CaGa2O4 [Pbcm, orthorhombic] by r2SCAN shifted to the HSE06 gap → static refractive index n(0) 1.86, high-frequency dielectric constant ε_∞ 3.46, refractive index at 589 nm 1.89, birefringence in the long-wavelength limit 0.066, birefringence at 589 nm 0.067, Abbe coefficient 38; vs measured: CaGa2O4 (phase not stated): refractive index 1.778 (at 589 nm, greatest principal value)
ZnPtF5 [C2/c, monoclinic] by r2SCAN shifted to the HSE06 gap → static refractive index n(0) 1.95, high-frequency dielectric constant ε_∞ 3.81, refractive index at 589 nm 2.24, birefringence in the long-wavelength limit 0.822, birefringence at 589 nm 1.423, E_onset (direct absorption, α = 1/μm) 2.90 eV
half-Heusler TmNiSb by r2SCAN shifted to the HSE06 gap (remark: 4f levels left out) → static refractive index n(0) 3.95, high-frequency dielectric constant ε_∞ 15.6, refractive index at 589 nm 4.80, E_onset (direct absorption, α = 1/μm) 1.52 eV, calculated excess of the optical onset over the energy gap 1.12 eV, E_onset (direct absorption, α = 10/μm) 1.57 eV
C15H18N2O [P1, triclinic] by r2SCAN+rVV10 shifted to the HSE06 gap → static refractive index n(0) 1.71, high-frequency dielectric constant ε_∞ 2.93, refractive index at 589 nm 1.75, birefringence in the long-wavelength limit 0.105, birefringence at 589 nm 0.117, Abbe coefficient 30
Cs2VBr2Cl4 [I4/mmm] by r2SCAN+U+rVV10 shifted to the HSE06 gap → static refractive index n(0) 1.94, high-frequency dielectric constant ε_∞ 3.77, refractive index at 589 nm 2.10, birefringence in the long-wavelength limit 0.057, birefringence at 589 nm 0.119, E_onset (direct absorption, α = 1/μm) 2.36 eV
PaCl4 [I4_1/amd, tetragonal] by r2SCAN+rVV10 shifted to the HSE06 gap → static refractive index n(0) 1.89, high-frequency dielectric constant ε_∞ 3.58, refractive index at 589 nm 1.93, birefringence in the long-wavelength limit 0.050, birefringence at 589 nm 0.057, Abbe coefficient 34
C10H13Br2N [Fdd2, orthorhombic] by r2SCAN+rVV10 shifted to the HSE06 gap → static refractive index n(0) 1.75, high-frequency dielectric constant ε_∞ 3.07, refractive index at 589 nm 1.79, birefringence in the long-wavelength limit 0.141, birefringence at 589 nm 0.167, Abbe coefficient 25
Li3CoCr3O8 [R-3m, rhombohedral] by r2SCAN+U shifted to the HSE06 gap → static refractive index n(0) 2.24, high-frequency dielectric constant ε_∞ 5.00, refractive index at 589 nm 2.42, birefringence in the long-wavelength limit 0.305, birefringence at 589 nm 0.411, E_onset (direct absorption, α = 1/μm) 2.34 eV
Ba2GeS4 [P2_1/m, monoclinic] by r2SCAN+rVV10 shifted to the HSE06 gap → static refractive index n(0) 2.20, high-frequency dielectric constant ε_∞ 4.86, refractive index at 589 nm 2.29, birefringence in the long-wavelength limit 0.048, birefringence at 589 nm 0.054, Abbe coefficient 19
Pb2InNpBr8 [P2/m] by r2SCAN+rVV10 shifted to the HSE06 gap → static refractive index n(0) 2.04, high-frequency dielectric constant ε_∞ 4.15, refractive index at 589 nm 2.12, birefringence in the long-wavelength limit 0.058, birefringence at 589 nm 0.064, Abbe coefficient 17
Ba4Mn3ThO12 [R-3m] by r2SCAN+U shifted to the HSE06 gap → static refractive index n(0) 2.16, high-frequency dielectric constant ε_∞ 4.69, refractive index at 589 nm 2.24, birefringence in the long-wavelength limit 0.092, birefringence at 589 nm 0.112, Abbe coefficient 20
Ruddlesden–Popper Cs3Pb2Br7 by r2SCAN+rVV10 shifted to the HSE06 gap → static refractive index n(0) 1.97, high-frequency dielectric constant ε_∞ 3.87, refractive index at 589 nm 2.10, birefringence in the long-wavelength limit 0.045, birefringence at 589 nm 0.109, E_onset (direct absorption, α = 1/μm) 2.59 eV
MnSc6O12 [R-3, rhombohedral] by r2SCAN+U shifted to the HSE06 gap → static refractive index n(0) 2.57, high-frequency dielectric constant ε_∞ 6.60, refractive index at 589 nm 3.05, birefringence in the long-wavelength limit 0.578, birefringence at 589 nm 1.470, E_onset (direct absorption, α = 1/μm) 1.34 eV
CrCl3·6H2O [C2/c, monoclinic] by r2SCAN+U+rVV10 shifted to the HSE06 gap → static refractive index n(0) 1.63, high-frequency dielectric constant ε_∞ 2.65, refractive index at 589 nm 1.65, birefringence in the long-wavelength limit 0.104, birefringence at 589 nm 0.116, Abbe coefficient 42
RbSbSiS4 [P2_1/m, monoclinic] by r2SCAN+rVV10 shifted to the HSE06 gap → static refractive index n(0) 2.39, high-frequency dielectric constant ε_∞ 5.69, refractive index at 589 nm 2.57, birefringence in the long-wavelength limit 0.094, birefringence at 589 nm 0.135, E_onset (direct absorption, α = 1/μm) 2.73 eV
Ca4Ta2O9 [P6_3/m, hexagonal] by r2SCAN shifted to the HSE06 gap → static refractive index n(0) 1.88, high-frequency dielectric constant ε_∞ 3.53, refractive index at 589 nm 1.91, birefringence in the long-wavelength limit 0.103, birefringence at 589 nm 0.110, Abbe coefficient 43